First-principles data

| Crystal | System | Functional | Remark | Bond length d(Si-O) [Å] | Bond length d(Si-C) [Å] | Si–O bond length to the surface [Å] | Vertical position with respect to the top non-H surface atom prior to adsorption [Å] |
|---|---|---|---|---|---|---|---|
| (101) surface of α-cristobalite SiO2 with a single-silanol density of 4.9 nm⁻² | Si atom (in C2H7O3Si; bonded to O and 2 C, and to O of the surface) of the adsorbed product of the step O-SiHMe2* + O3 → O-SiMe2(OOOH)* (earlier: SiH2Me2 binds at O-H and loses H as H2), coverage = 0.61/nm2 | r2SCAN+rVV10 | the product may have lower forms | 1.68 | 1.84 | 1.65 | 1.3 |